Crystal & Symmetry & Theory & Magnetic moment per atom [μB per atom] \\
\hline
SrRu2Ge2 & I4/mmm & DFT (r2SCAN) & 0.00 \\